Mg2HfSiO6 in R3 / r²SCAN+D3(BJ) / Voigt–Reuss–Hill shear modulus: 104.0 GPa / Hill-averaged Young's modulus: 260.0 GPa / elastic stiffness coefficient c11: 376.3 GPa / elastic stiffness coefficient c12: 152.9 GPa / elastic stiffness coefficient c13: 78.93 GPa
CuAu-ordered GaAlN2 / r²SCAN+rVV10 / Voigt–Reuss–Hill shear modulus: 120.8 GPa / Hill-averaged Young's modulus: 303.3 GPa / elastic stiffness coefficient c11: 409.0 GPa / elastic stiffness coefficient c12: 51.95 GPa / elastic stiffness coefficient c13: 160.6 GPa
Al2NP in P3m1 / GGA-PBEsol / Voigt–Reuss–Hill shear modulus: 51.62 GPa / Hill-averaged Young's modulus: 134.2 GPa / elastic stiffness coefficient c11: 173.2 GPa / elastic stiffness coefficient c12: 83.81 GPa / elastic stiffness coefficient c13: 62.77 GPa / elastic stiffness coefficient c33: 248.8 GPa
Sn7Si in P-43m / GGA-PBEsol (remark: doubtful) / Voigt–Reuss–Hill shear modulus: 18.20 GPa / Hill-averaged Young's modulus: 48.13 GPa / elastic stiffness coefficient c11: 67.10 GPa / elastic stiffness coefficient c12: 34.22 GPa / elastic stiffness coefficient c44: 19.47 GPa / Hill-averaged Poisson ratio: 0.322
Nb2CoNiSi2 in R-3m / SevenNet-l3i5 (machine-learned potential) / Voigt–Reuss–Hill shear modulus: 44.11 GPa / Hill-averaged Young's modulus: 122.0 GPa / elastic stiffness coefficient c11: 229.4 GPa / elastic stiffness coefficient c12: 158.3 GPa / elastic stiffness coefficient c13: 144.7 GPa / elastic stiffness coefficient c33: 210.9 GPa
AgCuAl2 in R3m / EAM (force field) (remark: doubtful: it relaxed to a cell whose proportions differ from the given one's by over 8%) / Voigt–Reuss–Hill shear modulus: 35.37 GPa / Hill-averaged Young's modulus: 95.83 GPa / elastic stiffness coefficient c11: 166.3 GPa / elastic stiffness coefficient c12: 88.50 GPa / elastic stiffness coefficient c13: 78.59 GPa / elastic stiffness coefficient c33: 166.2 GPa
PtAl2 in Fm-3m, on the lattice of PtIn2 / PET-OMat-S (machine-learned potential) / Voigt–Reuss–Hill shear modulus: 28.06 GPa / Hill-averaged Young's modulus: 62.52 GPa / elastic stiffness coefficient c11: 57.85 GPa / elastic stiffness coefficient c12: 11.57 GPa / elastic stiffness coefficient c44: 31.92 GPa / Hill-averaged Poisson ratio: 0.114
PdNi3 in Cmmm / MEAM (force field) / Voigt–Reuss–Hill shear modulus: 77.31 GPa / Hill-averaged Young's modulus: 203.8 GPa / Hill-averaged Poisson ratio: 0.318 / longitudinal sound speed in the polycrystalline material: 5.481 km/s / polycrystalline transverse sound velocity: 2.830 km/s / Debye characteristic temperature from elastic data: 410.4 K
ZrSiC2 in P63mc / SevenNet-l3i5 (machine-learned potential) / Voigt–Reuss–Hill shear modulus: 44.71 GPa / Hill-averaged Young's modulus: 121.5 GPa / elastic stiffness coefficient c11: 245.8 GPa / elastic stiffness coefficient c12: 107.3 GPa / elastic stiffness coefficient c13: 89.00 GPa / elastic stiffness coefficient c33: 231.4 GPa
Ge7Si3 in R3m / Tersoff (force field) / Voigt–Reuss–Hill shear modulus: 56.82 GPa / Hill-averaged Young's modulus: 138.4 GPa / elastic stiffness coefficient c11: 165.2 GPa / elastic stiffness coefficient c12: 44.44 GPa / elastic stiffness coefficient c13: 36.30 GPa / elastic stiffness coefficient c33: 172.6 GPa
In4Se3S in P3m1, P3m1 order with 0% unlike pairs / PET-MAD-S 1.6+D3(BJ) (machine-learned potential) / Voigt–Reuss–Hill shear modulus: 16.01 GPa / Hill-averaged Young's modulus: 40.85 GPa / elastic stiffness coefficient c11: 72.08 GPa / elastic stiffness coefficient c12: 26.02 GPa / elastic stiffness coefficient c13: 13.45 GPa / elastic stiffness coefficient c33: 39.95 GPa
Ti4MoN5 in R-3m / PET-OMAD-S (machine-learned potential) / Voigt–Reuss–Hill shear modulus: 136.8 GPa / Hill-averaged Young's modulus: 353.6 GPa / elastic stiffness coefficient c11: 460.5 GPa / elastic stiffness coefficient c12: 160.4 GPa / elastic stiffness coefficient c13: 227.3 GPa / elastic stiffness coefficient c33: 400.6 GPa
In3PAs2 in P3m1 / GFN1-xTB (tight binding) / Voigt–Reuss–Hill shear modulus: 15.94 GPa / Hill-averaged Young's modulus: 43.77 GPa / elastic stiffness coefficient c11: 81.58 GPa / elastic stiffness coefficient c12: 48.18 GPa / elastic stiffness coefficient c13: 41.65 GPa / elastic stiffness coefficient c33: 91.20 GPa
Sr2MnVO6 in P4/mmm / PET-OMat-S (machine-learned potential) / Voigt–Reuss–Hill shear modulus: 79.86 GPa / Hill-averaged Young's modulus: 197.9 GPa / elastic stiffness coefficient c11: 262.4 GPa / elastic stiffness coefficient c12: 89.31 GPa / elastic stiffness coefficient c13: 86.10 GPa / elastic stiffness coefficient c33: 141.6 GPa
TaNbAl6 in C2/m / PET-OMat-S (machine-learned potential) / Voigt–Reuss–Hill shear modulus: 91.73 GPa / Hill-averaged Young's modulus: 221.4 GPa
SiGe3 in P-4m2 / GGA-PBEsol / Voigt–Reuss–Hill shear modulus: 53.03 GPa / Hill-averaged Young's modulus: 128.6 GPa / elastic stiffness coefficient c11: 152.9 GPa / elastic stiffness coefficient c12: 22.70 GPa / elastic stiffness coefficient c13: 48.19 GPa
zinc-blende SnGe / r²SCAN / Voigt–Reuss–Hill shear modulus: 35.96 GPa / Hill-averaged Young's modulus: 88.49 GPa / elastic stiffness coefficient c11: 88.87 GPa / elastic stiffness coefficient c12: 37.60 GPa / elastic stiffness coefficient c44: 45.11 GPa
Al2PAs in P3m1 / r²SCAN / Voigt–Reuss–Hill shear modulus: 46.83 GPa / Hill-averaged Young's modulus: 118.2 GPa / elastic stiffness coefficient c11: 151.8 GPa / elastic stiffness coefficient c12: 55.91 GPa / elastic stiffness coefficient c13: 39.00 GPa
In2GaAs3 in Cm / GGA-PBE (remark: doubtful) / Voigt–Reuss–Hill shear modulus: 27.87 GPa / Hill-averaged Young's modulus: 70.80 GPa / Hill-averaged Poisson ratio: 0.270 / empirically estimated Vickers hardness: 4.208 GPa / longitudinal sound speed in the polycrystalline material: 4.101 km/s / polycrystalline transverse sound velocity: 2.301 km/s
InGa4As5 in R3m / PET-OMat-S (machine-learned potential) / Voigt–Reuss–Hill shear modulus: 33.29 GPa / Hill-averaged Young's modulus: 83.32 GPa / elastic stiffness coefficient c11: 104.5 GPa / elastic stiffness coefficient c12: 33.15 GPa / elastic stiffness coefficient c13: 27.76 GPa / elastic stiffness coefficient c33: 116.4 GPa
zinc-blende aluminium nitride / GGA-PBE / Voigt–Reuss–Hill shear modulus: 121.8 GPa / Hill-averaged Young's modulus: 300.6 GPa / total energy per atom referenced to the wurtzite (B4) structure: 20.80 meV atom⁻¹ / Hill-averaged Poisson ratio: 0.234 / empirically estimated Vickers hardness: 18.39 GPa; vs experiment: AlN (P63mc): shear modulus 131 GPa (ceramic, average over several tests, plate impact tests), Knoop hardness 1200 kgf/mm² (ceramic, 100 g load); AlN (phase not stated): Young's modulus 310 GPa (ceramic, liquid-phase sintered); AlN (wurtzite, P63mc): Poisson's ratio 0.23 (ceramic)
CrMnAs2 in Pnnm / SevenNet-l3i5 (machine-learned potential) / Voigt–Reuss–Hill shear modulus: 49.29 GPa / Hill-averaged Young's modulus: 124.3 GPa / Hill-averaged Poisson ratio: 0.261 / longitudinal sound speed in the polycrystalline material: 4.827 km/s / polycrystalline transverse sound velocity: 2.746 km/s / Debye characteristic temperature from elastic data: 358.4 K
Pt2Ni2GeSi3 in Pm / PET-OMat-S (machine-learned potential) / Voigt–Reuss–Hill shear modulus: 65.07 GPa / Hill-averaged Young's modulus: 172.0 GPa / Hill-averaged Poisson ratio: 0.321 / longitudinal sound speed in the polycrystalline material: 5.035 km/s / polycrystalline transverse sound velocity: 2.583 km/s / Debye characteristic temperature from elastic data: 356.2 K
TiWO5 in Cc / PET-MAD-S 1.6 (machine-learned potential) / Voigt–Reuss–Hill shear modulus: 62.54 GPa / Hill-averaged Young's modulus: 157.7 GPa / Hill-averaged Poisson ratio: 0.261 / longitudinal sound speed in the polycrystalline material: 5.455 km/s / polycrystalline transverse sound velocity: 3.102 km/s / Debye characteristic temperature from elastic data: 456.5 K